optB88-vdW//rev-vdW-DF2 predicts that MoCl$_2$* → MoCl* + Cl* on Mo(110) precovered with 7.1 N/nm² (A = 1.12 nm²) (remark: the same calculation in rev-vdW-DF2 missed its lab check on clean surfaces' barriers; the saddle has no imaginary mode on a rigid slab; the layer rearranges into a higher form than its reference, and a lower one may exist) has an energy of the transition state less that on the clean surface, both relative to the gas of 0.32 eV.

HSE06 gives the oxygen–vacancy complex (ON–VN) in sinoite (disilicon dinitride oxide) (charge -1, spin 1/2, about C1 symmetry, nucleus: Si with 1 O at 1.63 Å and 3 N at 1.71 to 1.73 Å, 5.26 Å from the atom with the most spin) (remark: the isotropic part lacks core polarization) an isotropic ²⁹Si hyperfine coupling a of -29.7 MHz and an axial ²⁹Si hyperfine coupling b (A∥ = a + 2b) of -2.07 MHz.

PBE0-D3(BJ) predicts that the gas-phase reaction SnCl2(NMe2)2 → SnCl2(NMe2) + NMe2 (remark: not checked against measurements) has a bond dissociation enthalpy at 298 K of 196.7 kJ/mol and a reaction entropy at 298 K and 1 bar of 214 J/(mol K).

DD-r²SCAN gives Hg on C's site in C (Fd-3m) (net spin 3 μB at charge +1 and 2 μB at charge 0) (remark: the spin is unsure; such values missed their lab check) a relaxation energy (charge +1, from the geometry of charge 0) of 0.15 eV, a Huang Rhys factor (charge +1, from the geometry of charge 0) of 3.8, an effective phonon energy (charge +1, along the +1/0 configuration coordinate) of 39 meV, a relaxation energy (charge 0, from the geometry of charge +1) of 0.15 eV, a Huang Rhys factor (charge 0, from the geometry of charge +1) of 3.8 and an effective phonon energy (charge 0, along the +1/0 configuration coordinate) of 39 meV.

rev-vdW-DF2 gives CH$_2$NH adsorbed on the Al-terminated (110) surface of γ-TiAl (remark: this method missed its lab check) an adsorption energy (negative if bound) of -1.64 eV and a formation energy (against CH4(g), NH3(g) and H2(g)) of 0.77 eV.

r²SCAN ΔSCF on r²SCAN+rVV10 geometries gives an O atom (bonded to C and Hf; one of 4 alike) of intact adsorbed Hf(OEt)4 on (0001) surface of β-Si$_3$N$_4$ with NH$_2$ and NH coverages of 6.0 and 6.0 nm⁻² (adsorbate coverage of 0.67 per nm²) (remark: not checked against measurements) a core-level O 1s binding-energy shift (relative to O bonded to C and Hf in gaseous Hf(OEt)4) of -1.38 eV, an initial-state part of the O 1s shift (relative to O bonded to C and Hf in gaseous Hf(OEt)4) of -0.54 eV and a final-state (screening) part of the O 1s shift (relative to O bonded to C and Hf in gaseous Hf(OEt)4) of -0.84 eV.

RPBE//rev-vdW-DF2 gives the reaction CH2NH* → CH2N* + H* on Si-terminated tetragonal WSi2(112) (remark: not checked against measurements) a reaction energy (each species adsorbed separately) of -0.19 eV.

r2SCAN predicts that one Cl atom captured by the N monovacancy in tantalum mononitride (TaN) (P$\bar{6}$2m) (remark: not checked against measurements; the small cell strains the interstitial, raising its energy) has a log10 of the vacancies per host atom needed to trap half of the Cl (100 °C) of -48.6, a log10 of the vacancies per host atom needed to trap half of the Cl (400 °C) of -26.8 and a log10 of the vacancies per host atom needed to trap half of the Cl (800 °C) of -16.7.